First-principles data

Cs3NbO2S2 (space group Imm2, No. 44)
functional: PET-OMat-S (machine-learned potential)
volume: 38.3 Å³ per atom

HfSn2Te6 (space group P-3m1), +2% biaxial strain in the (0001) plane, other dimensions held
functional: r2SCAN+D3(BJ)
lowest zone-center optical phonon frequency (negative if imaginary): 12.86 cm-1

sodium manganese tin sulfide (Na2MnSnS4) (space group I-4, No. 82), biaxially strained by +1% in the (001) plane
functional: PBEsol+DMFT
largest paramagnetic-state d-shell local moment at long times: 4.772 μ_B
instantaneous d-shell moment (maximum over sites): 4.796 μ_B

PdSnSeS2 (space group C2/m, No. 12)
functional: r2SCAN+rVV10
length of lattice vector a: 14.88 Å
cell parameter along the b axis: 3.642 Å
lattice constant c: 9.530 Å
calculated density: 5.011 g cm⁻³
mean NN distance: 2.397 Å
lattice parameter β (conventional cell): 109.1 °